Calculated properties

* NaSrHg [P4/nmm]: r2SCAN+rVV10 calculated density 5.01 g/cc, E_compound − E_competing phases 112 meV/atom, cohesive energy (E_coh) 1.55 eV atom⁻¹, total density of states (TDOS) at EF 0.49 per eV per atom
* MgAl₂GeN₄ [I4̄2m]: r2SCANh E_form -1.16 eV atom⁻¹
* Ag2CuPSe4 [I-4], interstitial H: the study of a defect (r2SCAN, against HSE06's band edges) defect formation energy at mid-gap under the most favorable growth conditions 1.45 eV
* Rb₂CeMnO₄ [P2/m]: r2SCAN+U average volume per atom 16.6 Å³ per atom
* Zn₂SiO₄ phase IV, sodium in an interstitial position (Naᵢ): the study of a defect (r2SCAN, against HSE06's band edges) defect formation energy at mid-gap under the most favorable growth conditions 0.38 eV, interstitial E_f at EF = Eg/2 (elemental chemical potential) -1.34 eV
* Y4TeS2 [Cmcm]: r2SCAN E_form -1.71 eV atom⁻¹
* Zn₂Sc₂O₅ [R3m], (112̄0) facet: r2SCAN surface energy σ 1.08 J m-2
* Ca₂Ta₂O₇ [Fd3̄m]: derived from a search for surface states (r2SCAN) (remark: a learned potential puts a cut that couldn't be used 0.16 J/m² lower) semi-local surface gap normalised to the bulk value, Eg,surf/Eg,bulk 81 %
* BiInO2 [P63/mmc]: HSE06 with spin-orbit coupling decrease in the HSE06 bandgap on including SOC 0.00 eV
* CeIrIn₂ [Cmcm], neutral vacancy on the indium sublattice (VIn): r2SCAN net magnetic moment of the vacancy supercell relative to the pristine supercell 0.19 μ_B
* Ta4CoBe [P4/mcc]: r2SCAN E_form -0.16 eV atom⁻¹
* Ca3Mg7Pt4 [C2/m]: r2SCAN calculated density 5.94 g/cc, E_compound − E_competing phases 33 meV/atom, cohesive energy (E_coh) 3.64 eV atom⁻¹, total density of states (TDOS) at EF 0.38 per eV per atom
* Hf3C2O [C2/m], interstitial B: r2SCAN M_tot(host cell + one B atom) − M_tot(host cell) 0.00 μ_B
* Hf₅Ge₃ [P6₃/mcm]: RPBE (remark: −1.22 eV and −1.11 eV on other faces) Ead of H using RPBE -1.361 eV
* KCu₂VS₄ [Ama2]: r2SCAN total magnetic moment per atom 0.00 μ_B/atom
* Sc₁₆InGe₁₅O₅₆ [R3̄m]: r2SCAN calculated density 5.22 g/cc, E_compound − E_competing phases 30 meV/atom, cohesive energy (E_coh) 5.96 eV atom⁻¹, total density of states (TDOS) at EF 0.07 per eV per atom
* Ba₃PtO₄ [P4/mbm]: r2SCAN+rVV10 calculated density 7.46 g/cc, E_compound − E_competing phases 128 meV/atom, cohesive energy (E_coh) 5.28 eV atom⁻¹
* Ca₄B₆O₁₃ [I4̄3m]: r2SCAN E_form -2.88 eV atom⁻¹
* InGaAsP [R3m], substitutional bismuth impurity at the gallium site (BiGa): the study of a defect in HSE06 (with r2SCAN+rVV10's lattice and size correction) depth of the defect donor level from the conduction band edge (HSE06 hybrid functional) 0.65 eV, HSE06 ionization energy of the deepest defect level, measured from the nearer band edge 0.08 eV
* Cu₂In₂SeS₃ [C2]: HSE06 E_form -0.62 eV atom⁻¹
* LaCu [Pnma], (210) surface: r2SCAN surface energy σ 0.93 J m-2
* α-GaGeTe: HSE06 theoretical E_gap 0.96 eV
* Ca₂BiCrO₆ [Cmc2₁]: r2SCAN+U average volume per atom 14.5 Å³ per atom
* Mg₇OsBe₈Si₁₆P₃₂ [P1]: r2SCANh E_form -0.41 eV atom⁻¹
* Sr₇CdAl₁₂O₂₄Se₂ [R3m]: HSE06 average volume per atom 17.3 Å³ per atom
* Sr₁₆Mn₇RuMo₈O₄₈ [P1̄]: r2SCAN+U total magnetic moment per atom 0.06 μ_B/atom
* K₃GeTe₃ [C2/c], neutral vacancy on the tellurium sublattice (VTe), μ_Te at the Te-rich limit: r2SCAN+rVV10 defect formation enthalpy ΔHf 1.42 eV
* AgSbSe3 [C2/m]: r2SCAN+rVV10 total magnetic moment per atom 0.00 μ_B/atom
* diopside (CaMgSi₂O₆): r2SCAN TDDFT reflectance at 58.4 nm 14.2 %, TDDFT reflectance at 30.4 nm 1.61 %, inverse absorption coefficient α⁻¹ at 58.4 nm from time-dependent density functional theory 6.7 nm, inverse absorption coefficient α⁻¹ at 30.4 nm from time-dependent density functional theory 17.2 nm
* Ca₂ZnSi₃ [Fmmm]: r2SCAN calculated density 3.08 g/cc, E_compound − E_competing phases -1 meV/atom, cohesive energy (E_coh) 3.77 eV atom⁻¹, total density of states (TDOS) at EF 0.34 per eV per atom
* NbSi [Pnma]: r2SCAN+rVV10 modulus of elasticity in shear 105 GPa, Young's modulus of elasticity 268 GPa
* Zr2Si [P-62m]: HSE06 theoretical E_gap 0.00 eV [measured: Zr2Si (tetragonal, I4/mcm): band gap 0 eV (metallic, no gap)]